DFT results

compound; case; theory; d_min(In–S), q = 0 [angstrom]; off-centre displacement of the In atom at charge 0 [angstrom]; d_min(In–S), q = -2 [angstrom]; off-centre displacement of the In atom at charge -2 [angstrom]
2H-MoS2; In incorporated on the Mo sublattice (InMo); r2SCAN+rVV10; 2.56; 0.05; 2.54; 0.05